Calculated properties

We ran RPBE//rev-vdW-DF2 on an adlayer of AlF on Al-terminated Al3Ta(110) (1.4 nm² cell) (remark: not checked against measurements; at best metastable in rev-vdW-DF2) and found that its coverage-averaged adsorption energy at 8.6/nm², per adsorbate, negative when stable is -1.46 eV and its coverage-averaged adsorption energy at 12.9/nm², per adsorbate, negative when stable is -1.33 eV. We ran HSE06 on r2SCAN geometries on an interstitial Mo in OSG (SiCOH) (a quarter of bridging linkages CH2) (total charge +1, sample mean over the set of cells) (remark: not checked against measurements; the glass is a bond-switching model; an electronic state is unsure) and found that its diffusion barrier for 10 Å of travel starting at the global-minimum site is 0.99 eV. When one NH3 molecule in methyl-terminated OSG (SiCOH) with Me/Si = 1.0 (Si22C22O33H66 cell) (lowest-energy interstitial site of one cell, centre 1.94 Å from the nearest pristine host atom, shortest nonbonded contact H···H 2.29 Å) is calculated with r2SCAN+rVV10 (remark: not checked against measurements; the glass is a bond-switching model), the solution energy E_sol (gas-phase reference, negative = bound) is -0.38 eV and the ZPE correction to the solution energy is 0.06 eV. When a C atom (in C3H9Si; bonded to 3 H and Si; one of 3 alike) of the adsorbed product of the step O-H* + SiMe3(NMe2) → O-SiMe3* + HNMe2 on Si0.5Ge0.5(100), with OH on each dimer's Si and H on its Ge, on alternate sides of the row (coverage 0.82 per nm²) is calculated with HSE06 ΔSCF on r2SCAN+rVV10 geometries (remark: its lab check passed, but had no case like this; one random arrangement of the alloy; the product may have lower forms), the C 1s XPS binding energy referred to the vacuum level of the surface before adsorption and calibrated to a single measured peak is 288.73 eV. We ran RPBE on rescaled r2SCAN geometries (VASP) on Hf on Al's site at the coherent twin boundary on (111) in Al (Fm-3m) (relative to its site in the bulk) (remark: not checked against measurements; the reference site may not be converged) and found that its segregation energy in a hexagonally stacked layer 0.0 Å from the fault centre is -0.048 eV and its E_site at d = 2.3 Å from the fault center (cubic layer) is 0.028 eV. We ran B2GP-PLYP-D3(BJ)//ωB97X-D3(BJ) on the splitting of a free AuCl(C2H4) molecule into neutral Au(C2H4) and Cl fragments (remark: not checked against measurements) and found that its bond dissociation energy D_0 is 4.47 eV. We ran PBEsol ΔSCF on r2SCAN+rVV10 geometries on a surface Si atom (bonded to 3 Si, and to O of the adsorbate; 0.2 Å below the adsorbate-free surface's top heavy atom) beside reacted SiMe3(OMe) (split into C3H9OSi (on Si) and CH3 (on Si)) on pristine p(2×2)-reconstructed Si(100) with buckled dimers (adsorbed at an areal density of 0.85/nm²) (remark: its lab check passed, but had no case like this; other products may be lower) and found that its Si 2p3/2 XPS binding energy referred to the vacuum level of the surface before adsorption and calibrated to a single measured peak is 105.22 eV and its Si 2p3/2 relative binding energy (substrate line set to zero) is 0.88 eV. We ran r2SCAN meta-GGA on interstitial N at the coincidence interface of B20 CoSi(001) with TiN(001) (one solute atom per 0.77 nm², matched at 4:9 surface cells, rotated by 0°, TiN strained by -2.4% and -2.4%) (remark: not checked against measurements; an idealized interface, with no sites tried inside the TiN; the host has moments that may be an artifact; the interface was relaxed in a higher electronic state) and found that its bulk-to-free-surface segregation energy of an interstitial solute, bulk CoSi to CoSi fracture surface (negative ⇒ segregation favoured) is -3.15 eV. When an O atom (neighbours Zn at 1.95 Å (which has 4 O), In at 2.11 Å (5 O), In at 2.18 Å (5 O), Zn at 2.21 Å (5 O); 2.82 Å from the defect) at an O vacancy (charge +2; the missing O was bonded to 1 In and 3 Zn; nearest metals Zn at 2.4 Å, Zn at 2.4 Å, Zn at 2.4 Å, In at 2.6 Å and Zn at 3.1 Å) in non-crystalline In–Ga–Zn oxide with [In]:[Ga]:[Zn] = 1:1:4 (broadened by 1 eV, energy scale aligned to the experimental peak of ZnO) is calculated with r2SCAN with half a core hole (remark: not checked against measurements; a learned potential made the glass; includes a lasting rearrangement of the glass), the maximum cross-section σ_max of the 1st of 4 O K-edge absorption peaks is 0.86 Mb, the maximum cross-section σ_max of O K-edge absorption peak 2 of 4 is 1.14 Mb, the oxygen K-edge X-ray absorption cross section at peak 3 of 4 is 0.44 Mb and the σ_peak (O K-edge, peak 4 of 4) is 0.50 Mb. When the gas-phase protolysis SiH2Cl2 + HCl → SiHCl3 + H2 is calculated with PBE0-D3(BJ)//ωB97X-D3(BJ) (remark: the same calculation in ωB97M-V missed its lab check on activation energies), the H(TS) − H(separated reactants) at 298 K on the singlet (S = 0) surface is 134.7 kJ mol⁻¹. We ran r2SCAN ΔSCF on the O atom (of those within 4 Å) whose 1s level changes most at an O vacancy holding one H (charge +1) in non-crystalline In–Ga–Zn oxide with [In]:[Ga]:[Zn] = 5:1:3 (remark: not checked against measurements; a learned potential made the glass; some sites aren't minima in HSE06; some sites include a lasting rearrangement of the glass) and found that its 1σ spread of the O 1s core-level binding-energy shift over 12 sites is 0.37 eV. We ran r2SCAN+rVV10//rev-vdW-DF2 on SiF2CH3(ads) on NiSi2(111) with Si termination (remark: the same calculation in rev-vdW-DF2 missed its lab check) and found that its reaction energy of formation from gaseous CH4, SiH4, HF and H2 is -3.26 eV. We ran binary-encounter-Bethe (BEB) theory on Hartree-Fock orbitals with an ωB97M-V threshold on gaseous SCl (name: sulfur monochloride) (remark: not checked against measurements) and found that its total electron impact ionisation cross-section at 10 eV is 0.0254 Å², its total electron impact ionisation cross-section at 12 eV is 0.338 Å², its total electron impact ionisation cross-section at 15 eV is 1.03 Å², its total electron impact ionisation cross-section at 20 eV is 2.66 Å², its total electron impact ionisation cross-section at 30 eV is 4.75 Å² and its total electron impact ionisation cross-section at 50 eV is 6.33 Å². When atomic H adsorbed on Al/Ni-terminated NiAl(110) precovered with 3.2 I per nm² (0.94 nm² cell) is calculated with rev-vdW-DF2 (remark: this method missed its lab check on clean surfaces), the formation energy relative to H2(g) is -0.31 eV and the adsorption energy relative to that on the clean surface (positive = destabilized) is 0.00 eV. We ran harmonic transition-state theory on r2SCAN+rVV10//rev-vdW-DF2 on AlFI2* ⟶ AlI2* + F* at the Al-terminated (110) facet of γ-phase TiAl (remark: the same calculation in rev-vdW-DF2 missed its lab check on barriers; the slab's lower magnetic state isn't used) and found that its log₁₀ of the forward rate constant k_f (s⁻¹) at 200 °C is 6.3, its log₁₀ of the forward rate constant k_f (s⁻¹) at 300 °C is 7.5, its log₁₀ of the forward rate constant k_f (s⁻¹) at 400 °C is 8.3, its base-10 logarithm of the per-site reverse rate constant in s⁻¹ at 300 °C and unit coverages is 10.7 and its log10 of the reaction probability per gas-surface collision at 300 °C is 0.0. We ran ωB97X-D3(BJ) on gaseous PH2(tBu) (name: (tert-butyl)phosphine) and found that its centre-to-ligand P–H distance is 1.421 angstrom, its centre-to-ligand P–C distance is 1.865 angstrom, its C–P–H angle is 98 ° and its angle H-P-H is 94 °. We ran LAK on Heusler ScPt2Sn (DFT-r2SCAN optimised crystal structure) (remark: the lattice has imaginary phonons at 295 K in one or more functionals) and found that its ρ₀λ product (constant mean free path approximation) is 10.2 ×10⁻¹⁶ Ω m². We ran DD-RSH-CAM on a hafnium substitutional on tin in alpha-SnO (P4/nmm, #129) (remark: a charge may not be stable; a further charge may be stable; this method missed its lab check) and found that its max. stable charge state q is 1 e. When the reaction Ru(C2H5)Cp(CO)2* + O* → Ru(CH3CH)Cp(CO)2* + OH* on Ru(0001) is calculated with rev-vdW-DF2 (remark: this method puts whole depositions too far uphill), the reaction energy for separately adsorbed reactants and products is 0.03 eV. When the reaction N-H* + MoCl5 → N-MoCl4* + HCl at a full inhibitor layer of benzoic acid (bound by PhCOOH + NH2* → C7H5O2* + NH3; 4.3 per nm²), less one molecule per cell, on amorphous Si3N4 with 4.3 NH2 and 4.3 NH per nm² (1.16 nm² cell, gas at 10 Pa) is calculated with transition-state theory on r2SCAN+rVV10 (remark: not checked against measurements; its edge-sharing tetrahedra may be unusually reactive; one patch of a glass that a learned potential made; the slab has a lower form; with estimated vibrations), the log10(r_net / s⁻¹) per site at 250 °C, competing reactions neglected is -15.4, the log10(r_net / s⁻¹) per site at 400 °C, competing reactions neglected is -12.4 and the log10(r_net / s⁻¹) per site at 550 °C, competing reactions neglected is -10.5. We ran DFT-LDA on wurtzite ZnO with Mg on 4.17% of the cation sites (stress-free, one quasi-random Zn46Mg2O48 cell, lowest unconstrained path found for polarization reversal in 48 formula units) (remark: not checked against measurements) and found that its polarisation switching barrier is 64.4 meV per formula unit. When a C atom (in C2H6NSi; bonded to 3 H and N) of the adsorbed product of the step O-SiH(NMe2)2* → O-SiH(NMeCH2)* + HNMe2 (earlier: SiH(NMe2)3 binds at O-H and loses NMe2 as HNMe2) on α-cristobalite SiO2(101) with 4.9 single silanols per nm² (coverage 0.61 per nm²) is calculated with HSE06 ΔSCF on r2SCAN+rVV10 geometries (remark: not checked against measurements; the product may have lower forms), the C 1s CLS (ref.: C bonded to 3 H and N in SiH(NMe2)3 gas) is 0.30 eV. When random substitution of aluminum by molybdenum in cubic Mo3Al (Pm-3n, #223) (12.0 defects per 100 lattice sites, i.e. 48% of the Al sublattice) is calculated with r2SCAN on PBEsol geometries, the g(E_F), electronic density of states per atom at the Fermi level is 0.57 states/(eV atom). When an O vacancy (charge +1; the missing O was bonded to 1 Ga and 3 Zn; nearest metals Zn at 1.7 Å, Zn at 2.0 Å, Zn at 2.6 Å, Ga at 2.7 Å and Ga at 3.4 Å) in non-crystalline In–Ga–Zn oxide with [In]:[Ga]:[Zn] = 1:3:6 is calculated with r2SCAN meta-GGA (remark: not checked against measurements; a learned potential made the glass; this form is never the stable one in HSE06), the root-mean-square width of the entire electron spin resonance spectrum arising from indium, gallium and hydrogen hyperfine interactions is 3.4 mT, the standard deviation of the full EPR spectrum due to In, Ga and H hyperfine splittings excluding the largest-contributing nucleus is 2.7 mT and the spin delocalization (participation ratio, fraction of the ~150-atom cell) is 0.048. When an O vacancy in a stack of monoclinic HfO2(010) sandwiched between Mo(110) electrodes, with an excess of 5.6 O per nm² (interface 1, m-HfO2 side, 7.3 Å from the electrode's surface plane, site bonded to 3 Hf, 9.4×10¹³ /cm²) is calculated with HSE06 hybrid DFT (remark: one site in one model; another charge is nearly as low), the defect charge state q at the Fermi level of the electrode is 1 e, the defect-to-electrode electron transfer (Bader charge analysis) is 0.39 and the closest Hf-Hf approach across the vacancy is 3.43 angstrom. When a free-standing 1.36 nm thick (110) film of MoSi2 (I4/mmm) (6 atomic layers, 300 K, current along [1-1-1], by projection on atomic spheres) is calculated with r2SCAN meta-GGA, the proportion of the total ballistic conductance G_bal on the Mo and Si atoms of plane 1 from the top is 39.0 %, the proportion of the total ballistic conductance G_bal on the Mo and Si atoms of plane 2 from the top is 5.8 %, the proportion of the total ballistic conductance G_bal on the Mo and Si atoms of plane 3 from the top is 5.2 %, the proportion of the total ballistic conductance G_bal on the Mo and Si atoms of plane 4 from the top is 5.2 %, the proportion of the total ballistic conductance G_bal on the Mo and Si atoms of plane 5 from the top is 5.7 % and the proportion of the total ballistic conductance G_bal on the Mo and Si atoms of plane 6 from the top is 39.0 %. When an isolated pair of neutral N and Br atoms (lowest electronic state found, spin-unrestricted) is calculated with scalar-relativistic r2SCAN, the S² expectation value at an internuclear distance of 0.125 Å is 2.00, the S² expectation value at an internuclear distance of 0.15 Å is 2.00, the S² expectation value at an internuclear distance of 0.2 Å is 0.00, the S² expectation value at an internuclear distance of 0.25 Å is 0.00, the S² expectation value at an internuclear distance of 0.3 Å is 2.38 and the S² expectation value at an internuclear distance of 0.35 Å is 2.20. We ran HSE06 hybrid DFT on a pair made of an oxygen vacancy and a germanium substitutional on aluminum in α-Al2O3 (charge 0, spin 1/2, about C1 symmetry, nucleus: Al with 5 O at 1.85 to 1.97 Å, 2.91 Å from the atom with the most spin) (remark: the isotropic part lacks core polarization) and found that its ²⁷Al principal hyperfine constant A_ii (smallest in magnitude) is 301 MHz, its ²⁷Al principal hyperfine constant A_ii (middle in magnitude) is 301 MHz and its aluminum-27 A-tensor principal value with the largest magnitude is 351 MHz. We ran RPBE//r2SCAN+rVV10 on the reaction HF(g) → HF(surface, split or whole) on HF/GaAs(110) (8.9 molecules nm⁻² adsorbed on the clean surface) (1.35 nm² supercell) (remark: r2SCAN+rVV10 missed its lab check on metals) and found that its mean ΔE_rxn from zero up to this coverage is -0.42 eV and its average reaction energy from 6.7 per nm² to this coverage is -0.28 eV. We ran ωB97M-V//ωB97X-D3(BJ) on the dissociation of MoOS⁻ into MoO⁻ and S in the gas phase (remark: not checked against measurements; a ground state's spin is unsure) and found that its dissociation energy at 0 K is 5.89 eV. When the gas-phase dissociative electron attachment e⁻ + SnMe3(dmae) → SnMe2(dmae)⁻ (rearranged) + CH3 (dmae: 2-dimethylaminoethoxo) is calculated with ωB97M-V//ωB97X-D3(BJ) (remark: not checked against measurements), the thermochemical reaction threshold ΔE(0 K) is 1.06 eV. When platinum in an interstitial position in cubic CoSi2 (Fm-3m, #225) is calculated with r2SCAN meta-GGA (remark: not checked against measurements; it pushes an atom of Co off its site), the Pt defect formation energy (reference: elemental bulk Pt) is -0.58 eV.